Simulation summary

When AgCu4Al5 in C2/m is calculated with DFT (r2SCAN), the shortest Ag–X distance (X in the first shell) is 2.651 Å and the largest Ag–ligand distance in the first coordination shell is 2.735 Å.
When In$_{2}$Ag$_{3}$Sn$_{2}$ in C2/m, no. 12 is calculated with DFT (PBE), the shortest Ag–X distance (X in the first shell) is 2.930 Å and the largest Ag–ligand distance in the first coordination shell is 2.986 Å.
When Ag$_{7}$CuNi$_{4}$Sn$_{4}$ in Pm, no. 6 is calculated with DFT (PBE), the shortest Ag–X distance (X in the first shell) is 2.688 Å and the largest Ag–ligand distance in the first coordination shell is 3.169 Å.
We ran DFT (r2SCAN) on Ag$_{3}$Au$_{2}$InSn$_{2}$ in Pm, no. 6 and found that its shortest Ag–X distance (X in the first shell) is 2.808 Å and its largest Ag–ligand distance in the first coordination shell is 3.257 Å.
We ran DFT (PBEsol) on Lu$_{4}$Ag$_{2}$LiCuS$_{8}$ in Cm, no. 8 and found that its shortest Ag–X distance (X in the first shell) is 2.422 Å and its largest Ag–ligand distance in the first coordination shell is 2.548 Å.
We ran DFT (PBE) on Cu$_{2}$Ag$_{5}$In$_{3}$ in Pm, no. 6 and found that its shortest Ag–X distance (X in the first shell) is 2.700 Å and its largest Ag–ligand distance in the first coordination shell is 3.368 Å.
When AgAlSb$_{4}$O$_{12}$ in P2/m, no. 10 is calculated with DFT (PBEsol), the shortest Ag–X distance (X in the first shell) is 2.274 Å and the largest Ag–ligand distance in the first coordination shell is 2.315 Å.